Task: estimate the r2SCAN meta-GGA result for Y6TeO12 (R-3).
Answer: self-trapping energy for holes 0.749 eV and depth of the in-gap state of the self-trapped hole 2.03 eV

Task: estimate the r2SCAN meta-GGA result for ZnGaPS (R3m) (remark: no self-trapped carrier was found).
Answer: self-trapping energy for holes 0.00 eV

Task: estimate the r2SCAN meta-GGA result for InAuO2 (R-3m) (remark: no self-trapped carrier was found).
Answer: self-trapping energy for holes 0.00 eV

Task: estimate the r2SCAN meta-GGA result for Zn2HgMgSe4 (I-42m) (remark: no self-trapped carrier was found).
Answer: self-trapping energy for holes 0.00 eV

Q: What does r2SCAN meta-GGA give for CdMg2O3 (Immm)?
A: The self-trapping energy for holes is 0.22 eV, the depth of the in-gap state of the self-trapped hole is 0.93 eV and the O-centered hole polaron level depth is 0.00 eV.

Task: estimate the r²SCAN+rVV10 result for La3N2Cl3 (Cmcm).
Answer: self-trapping energy for holes 0.218 eV and depth of the in-gap state of the self-trapped hole 0.68 eV

Q: What does r2SCAN meta-GGA give for VCu2RbS4 (Ama2) (remark: no self-trapped carrier was found)?
A: The self-trapping energy for holes is 0.00 eV.

Task: estimate the r²SCAN+rVV10 result for C6O3N6 (P21/c).
Answer: self-trapping energy for holes 0.131 eV and depth of the in-gap state of the self-trapped hole 0.47 eV